DFT results

Pb₃SSe₂ in C2/c, no. 15 by LAK (remark: doubtful: it includes the strain energy of another functional's geometry) -> formation energy per atom -0.72 eV atom⁻¹
Fe₆CoNi₃ in P4mm, no. 99 by SevenNet-l3i5 (machine-learned potential) -> G_H 71.04 GPa, Hill-averaged Young's modulus 169.9 GPa, elastic stiffness c11 222.7 GPa, elastic stiffness c12 6.51 GPa, elastic stiffness c13 63.09 GPa, elastic stiffness c33 132.8 GPa